Calculated properties

We ran PBEsol on HSE06 geometries on B incorporated on the Ga sublattice complexed with a missing Ga atom in zinc-blende gallium monoarsenide (No. 216) (charge -1, spin 1, about Cs symmetry, nucleus: Ga with 4 As at 2.44 to 2.50 Å, 4.32 Å from the atom with the most spin, mean of 2 alike) (remark: the isotropic part lacks core polarization) and found that its isotropic ⁶⁹Ga hyperfine coupling a is -4.19 MHz and its axial ⁶⁹Ga hyperfine coupling b (A∥ = a + 2b) is 0.91 MHz.
When Sn on Ga's site next to a vacancy of N in wurtzite GaN (P63mc) (charge +1, spin 1/2, about C1 symmetry, nucleus: Ga with 4 N at 1.93 to 1.95 Å, 3.13 Å from the atom with the most spin) is calculated with DD-PBE0 on HSE06 geometries (remark: the isotropic part lacks core polarization), the isotropic ⁶⁹Ga hyperfine coupling a is 53.5 MHz and the axial ⁶⁹Ga hyperfine coupling b (A∥ = a + 2b) is 2.70 MHz.
When C incorporated on the O sublattice complexed with the Li interstitial in beta-gallia (charge 0, spin 1/2, on the O site with 4 Ga at a mean 2.01 Å, about C1 symmetry, nucleus: Ga with 5 O at 1.92 to 2.12 Å and 1 C at 2.23 Å, 2.23 Å from the atom with the most spin) is calculated with HSE06 (remark: this charge is never the stable one; the isotropic part lacks core polarization), the isotropic ⁶⁹Ga hyperfine coupling a is 313 MHz and the axial ⁶⁹Ga hyperfine coupling b (A∥ = a + 2b) is 28.4 MHz.